DFT results

We ran vdW-DF-cx on MgZn in Pmma and found that its D(E) averaged from about 0.2 eV below to about 0.2 eV above E_F is 0.304 states/eV per atom and its average Fermi velocity is 9.790 10⁵ m/s.

When Sr3ZrTi2O9 in P-3m1 is calculated with SevenNet-0 (machine-learned potential), the isotropic shear modulus μ (Hill approximation) is 87.90 GPa, the Hill Young's modulus E_H is 222.5 GPa, the C11 is 274.7 GPa, the C12 is 104.2 GPa, the C13 is 102.5 GPa and the C33 is 256.1 GPa.